| Crystal | Symmetry | Theory | N(E) within ~0.2 eV of EF [states/eV per atom] |
|---|---|---|---|
| GaIn6Sb | No. 187 | r2SCAN+SOC | 0.507 |